Computed values

low-density amorphous structure of InGaZnO4 at 5.24 grams per cubic centimetre, O atom (bonded to 2 Ga and 1 Zn; 2.24 Å from the defect) at interstitial H (charge +1; as a hydroxyl; nearest metals Ga at 2.4 Å, Zn at 2.7 Å, Zn at 2.9 Å, Zn at 2.9 Å and Ga at 3.1 Å) / HSE06 on r2SCAN geometries (remark: such values missed their lab check; a learned potential made the glass) / nuclear quadrupole coupling constant C_Q of ¹⁷O 3.89 MHz